Calculated properties

Ru9Al (No. 187), -1.5% (11-20) biaxial strain, out-of-plane dimension fixed | GGA-PBEsol | density of states within about 0.2 eV of the Fermi energy: 0.740 states/eV per atom | energy relative to the unstrained structure: 15.48 meV per atom | average in-plane stress (tensile positive): -12.56 GPa
Y2Al3Si2 (No. 12) | LDA (VWN) | density of states within about 0.2 eV of the Fermi energy: 0.302 states/eV per atom
Hf2Rh3 (No. 139) | TM | density of states within about 0.2 eV of the Fermi energy: 0.597 states/eV per atom
Ga2Sb2Se3Te3 (No. 10) | LDA | density of states within about 0.2 eV of the Fermi energy: 0.371 states/eV per atom
Cr3B4 (Immm) | r²SCAN+rVV10 | density of states within about 0.2 eV of the Fermi energy: 0.590 states/eV per atom
IrB (iridium monoboride) (No. 63), +3% (010) biaxial strain, out-of-plane dimension fixed | GGA-PBEsol | density of states within about 0.2 eV of the Fermi energy: 0.115 states/eV per atom | energy relative to the unstrained structure: 38.03 meV per atom | average in-plane stress (tensile positive): 17.30 GPa
CoRuCuAl2 (No. 99) | HSE | density of states within about 0.2 eV of the Fermi energy: 0.483 states/eV per atom
RaCr2Bi2 (No. 139), under biaxial strain of -1% in the (110) plane | EV93 | density of states within about 0.2 eV of the Fermi energy: 0.559 states/eV per atom | max. atomic spin moment m_s: 3.557 μB
Nb5MoCo4 (No. 123), under biaxial strain of -0.5% in the (001) plane | TM | density of states within about 0.2 eV of the Fermi energy: 1.150 states/eV per atom
Ti2Al2C3 (No. 12), +2.25% shear, axes [001] and [010] | MS-PBEl | density of states within about 0.2 eV of the Fermi energy: 0.340 states/eV per atom
LaZnGa (Ima2) | rev-vdW-DF2 | density of states within about 0.2 eV of the Fermi energy: 0.537 states/eV per atom
CrRh (No. 51), +1.8% shear, axes [010] and [001] | r²SCAN | density of states within about 0.2 eV of the Fermi energy: 1.018 states/eV per atom | average v_F: 3.525 10⁵ m/s | energy relative to the unstrained structure: 1.390 meV per atom | τ_shear: 1.971 GPa
Pt8Al (No. 139), -2% [001] uniaxial strain | OFR2 | density of states within about 0.2 eV of the Fermi energy: 0.896 states/eV per atom | energy relative to the unstrained structure: 2.520 meV per atom | tension-positive uniaxial stress: -2.644 GPa
Ag3Al5 (Pmmm) | MS-PBEl | density of states within about 0.2 eV of the Fermi energy: 0.323 states/eV per atom
Nb3W5 (No. 229), under biaxial strain of -3.6% in the (001) plane | HSE | density of states within about 0.2 eV of the Fermi energy: 0.387 states/eV per atom | energy relative to the unstrained structure: 64.88 meV per atom | average in-plane stress (tensile positive): -18.92 GPa
UCo4Sn (No. 216) | MGGAC | density of states within about 0.2 eV of the Fermi energy: 0.976 states/eV per atom
AsS (arsenic(II) sulfide) (No. 194) | SCAN+rVV10 | density of states within about 0.2 eV of the Fermi energy: 0.439 states/eV per atom | average v_F: 9.364 10⁵ m/s | ΔE (vs. C2/c phase): 453.0 meV per atom
ordered Sn0.5Ge0.5As (No. 122) | GGA-PBEsol | density of states within about 0.2 eV of the Fermi energy: 0.310 states/eV per atom
Ni7Cd (Fm-3m), on the lattice of Ni7Zn | GGA-PBEsol | density of states within about 0.2 eV of the Fermi energy: 1.258 states/eV per atom | spin polarisation near the Fermi level: -65.59 % | Hill shear modulus: 107.9 GPa | polycrystalline Young's modulus (Hill): 286.8 GPa | single-crystal elastic constant C11: 357.6 GPa | single-crystal elastic constant C12: 239.2 GPa
Ti2CrCoPt2Al2 (Pmmm), +1.5% uniaxial strain along [100], other dimensions held | GGA-PBEsol | density of states within about 0.2 eV of the Fermi energy: 0.469 states/eV per atom | spin polarisation near the Fermi level: 11.19 % | max. atomic spin moment m_s: 0.714 μB | energy relative to the unstrained structure: 2.650 meV per atom | tension-positive uniaxial stress: 4.587 GPa
TiCo2IrSi5 (No. 156), under biaxial strain of +1% in the (0001) plane | HSE03 | density of states within about 0.2 eV of the Fermi energy: 0.388 states/eV per atom
Hf4Si2GeZn (P-6m2) | WC | density of states within about 0.2 eV of the Fermi energy: 0.553 states/eV per atom
Ru4CuAl5 (No. 123) | GGA-PBEsol | density of states within about 0.2 eV of the Fermi energy: 0.613 states/eV per atom
Hf4NbC4 (No. 87), under biaxial strain of -2% in the (001) plane | OFR2 | density of states within about 0.2 eV of the Fermi energy: 0.460 states/eV per atom